Formula	Method	Minimum adatom–Hf distance at the TS of the lowest-barrier hop [Å]	Height above the topmost atom of the clean surface at the saddle point of the lowest-barrier hop [Å]	Adatom spin moment magnitude (Hirshfeld) at the lowest-barrier hopping saddle point [μB]
phosphorus adatom on hafnium (0001)	PBEsol	2.48	1.67	0.00